First-principles data

According to SevenNet-l3i5+D3(BJ) (machine-learned potential), monoclinic In3Ga2As2Sb3 (space group No. 5) has an atomic volume of 29.6 A^3/atom. According to r2SCAN+D3(BJ), monoclinic La2AuP2O(110) surface (space group No. 12) (t_film = 8.0 Å) has a calculated direct gap E_g,dir of 0.656 eV. At the DFT-LDA level, a neutral Cs vacancy (next to 1 P) in Cs2Sr2PAs (space group P4mm) (24-atom cell, from the pure elements) (remark: doubtful: it includes the strain energy of another functional's geometry) shows a formation energy of 2.09 eV. According to mBJ, a neutral vacant Zn site in trigonal Mg2ZnO3 (space group No. 164) (24-atom supercell) has a calculated max. energy gap near E_F of 4.824 eV and a calculated E_LUMO − E_HOMO of 0.000 eV.